First-principles data

Within r2SCAN meta-GGA, the (041) surface of ZrTi2N (space group Cmmm) is found to have a work function of 2.85 eV. a (013)-oriented ZrPd<sub>2</sub> surface (space group No. 71) was studied in r²SCAN+rVV10, where its work function equals 4.16 eV. a (105)-oriented Pd<sub>4</sub>Cu<sub>3</sub>Al<sub>2</sub> surface (space group No. 139) was studied in r2SCAN meta-GGA, where its work function equals 4.66 eV. The (0001) surface of MnGe2Se4 (space group R-3m) was studied in r2SCAN meta-GGA, where its work function equals 5.18 eV. Within r2SCAN meta-GGA, the (20-21) surface of TbPd2Cu3 (space group P6/mmm) is found to have a work function of 3.86 eV. Within r2SCAN meta-GGA, a (211)-oriented Zr<sub>3</sub>Si surface (space group No. 86) is found to have a work function of 3.97 eV. The (11-20) surface of Mn3Co4Si (space group R-3m) was studied in r2SCAN meta-GGA, where its work function equals 4.50 eV. Within r2SCAN meta-GGA, a (116)-oriented ScPt<sub>2</sub> surface (space group No. 141) is found to have a work function of 4.44 eV. a (20-21)-oriented hcp cobalt metal surface was studied in r2SCAN meta-GGA, where its work function equals 4.70 eV. Experiment gives Co (P63/mmc) a work function of 5 eV (approximate mid-value of reported values). Within r2SCAN meta-GGA, hexagonal NdFe4Co (11-20) (space group P-6m2, no. 187) is found to have a work function of 3.73 eV. a (121)-oriented YFe<sub>5</sub>B<sub>2</sub> surface (space group No. 71) was studied in r2SCAN meta-GGA, where its work function equals 4.05 eV. Within r²SCAN+rVV10, the (001) surface of Sc3Te2Se2 (space group C2/m) is found to have a work function of 4.37 eV. Within r2SCAN meta-GGA, a (0001)-oriented Ta<sub>2</sub>CrB<sub>6</sub> surface (space group No. 191) is found to have a work function of 4.01 eV. a (103)-oriented YCo<sub>2</sub>Ge<sub>2</sub> surface (space group No. 139) was studied in r2SCAN meta-GGA, where its work function equals 4.33 eV. Within r2SCAN meta-GGA, a (101)-oriented YRuB<sub>2</sub> surface (space group No. 62) is found to have a work function of 2.43 eV. The (102) surface of Ho2Mg (space group I4/mmm) was studied in r²SCAN+rVV10, where its work function equals 3.43 eV.